Simulation summary

V_O near the HfSiO₄/Si(001) interface, 0.8 Å into the amorphous HfSiO4 from interface 1, the upper (001) face of Si against HfSiO4, at a site bonded to 2 Si
functional: HISS
remark: one site in one model; shallow levels aren't counted; a nearby site is lower; a lower state of another sort isn't counted
charge state stable for all Fermi levels in the Si band gap: 0.00 e

interfacial O vacancy in the SiO₂/Si(001) model 3, 0.3 Å into the Si from interface 1
functional: HISS
remark: one site in one model; shallow levels aren't counted
charge state stable for all Fermi levels in the Si band gap: 0.00 e